Compound, Symmetry, Functional, Remark, Formation energy [eV per atom]
Ag₂CuSiS₄, I-4, vdW-DF3-opt2, -, -0.42
MgScCuAg₃, R3m, LDA, doubtful: it includes the strain energy of another functional's geometry, -0.14
Sc4HfTaCo6, I4/mmm, PBEsol, -, -0.35
CaFe₂As₂ (calcium iron arsenide), P-3m1, MS-B86bl, not the ground state, -0.44
SrAg, R-3m, r2SCAN+SOC, -, -0.22
Cu₆InSn, Fm-3m, PBEsol, -, 0.03
BaMgO₂, P4/nmm, PBEsol, -, -2.70
Au₂ZnGeTe₄, I-4, HSE06, -, -0.21
LaRhGa₅, P4/mmm, PBEsol, -, -0.59
SrAuO2, C2/m, LDA, -, -1.75
Cu₂POF₅, Imm2, SevenNet-0 (machine-learned potential), -, -1.67
ZrPtCoZn, I-4m2, r2SCAN, -, -0.62